Computed values

According to r2SCAN+rVV10, ZrRuTe (F-43m) has a conduction-band effective mass of 0.51 m_e.
According to r²SCAN, Bi₁₂ThO₂₀ (I23) has a conduction-band effective mass of 0.51 m_e.
At the r2SCAN+rVV10 level, HgMnS₂ (R3m) shows a conduction-band effective mass of 0.18 m_e.
At the r2SCAN+rVV10 level, Ca3SbI3 (Pm-3m) shows a conduction-band effective mass of 0.45 m_e.
At the r²SCAN level, 3R-zirconium dichloride shows a conduction-band effective mass of 0.78 m_e.
At the r²SCAN level, rock-salt strontium sulfide (Fm3̄m) shows a conduction-band effective mass of 0.41 m_e.
According to r²SCAN, K₂RhInH₆ (Fm3̄m) has a conduction-band effective mass of 0.28 m_e.
According to r2SCAN+rVV10, Ca₃Ga₂As₄ (C2/c) has a conduction-band effective mass of 0.47 m_e.
According to r2SCAN+rVV10, Ga₂AsS₂ (P3̄m1) has a conduction-band effective mass of 0.45 m_e.
According to r²SCAN, MgZn2TeO6 (R3) has a conduction-band effective mass of 0.32 m_e.
According to r²SCAN, TlPt₂S₃ (P3̄m1) has a conduction-band effective mass of 0.52 m_e.
According to r2SCAN+rVV10, PbLa₂Se₄ (I4̄2d) has a conduction-band effective mass of 0.51 m_e.
According to r2SCAN+rVV10, Tl2HgGeS4 (I-42m) has a conduction-band effective mass of 0.58 m_e.
At the r²SCAN level, Zn₂Al₃Sb₃Se₂ (Imm2) shows a conduction-band effective mass of 0.14 m_e.
At the r²SCAN level, YGeSbO₆ (P312) shows a conduction-band effective mass of 0.43 m_e.
According to r²SCAN, MgAs₂O₄ (P2₁/c) has a conduction-band effective mass of 1.21 m_e.
According to r²SCAN, NaSr2SbO (P4/mmm) has a conduction-band effective mass of 0.22 m_e.
At the r²SCAN level, chalcopyrite silver gallium selenide shows a conduction-band effective mass of 0.11 m_e.
According to r2SCAN+rVV10, BaCd₂As₂ (P6₃/mmc) has a conduction-band effective mass of 0.12 m_e.
At the r2SCAN+D4 level, WMo₂Se₆ (P3m1) shows a conduction-band effective mass of 0.77 m_e.
At the r²SCAN level, ZrBrCl₄ (C2) shows a conduction-band effective mass of 1.34 m_e.
At the r2SCAN+rVV10 level, InGa3Se4 (Pm) shows a conduction-band effective mass of 0.14 m_e.
At the r²SCAN level, BiF3 (Fm-3m) shows a conduction-band effective mass of 0.58 m_e.
At the r²SCAN level, CaLu2H4O2 (Imm2) shows a conduction-band effective mass of 1.48 m_e.
According to r²SCAN, tin(II) iodide (SnI₂) (Pmma) has a conduction-band effective mass of 0.22 m_e.
According to r²SCAN, Y(OH)₂Br (P2₁/m) has a conduction-band effective mass of 1.24 m_e.
According to r²SCAN, CaLa₂SnO₆ (R3̄) has a conduction-band effective mass of 0.87 m_e.
At the r²SCAN level, sodium indate (NaInO₂) (R3̄m) shows a conduction-band effective mass of 0.31 m_e.
According to r²SCAN, Li₅AgAs₂ (R3̄m) has a conduction-band effective mass of 0.38 m_e.
According to r2SCAN+rVV10, Ba3(BO3)2 (R-3c) has a conduction-band effective mass of 0.89 m_e.
At the r²SCAN level, AlRhO3 (P63/mmc) shows a conduction-band effective mass of 1.36 m_e.
According to r²SCAN, ZnGaPS (Pmn2₁) has a conduction-band effective mass of 0.18 m_e.